Computed values

PET-OMat-S+D3(BJ) (machine-learned potential) run on Na2ScSbSe4 (space group P2/m) finished: energy of formation = -1.15 eV/atom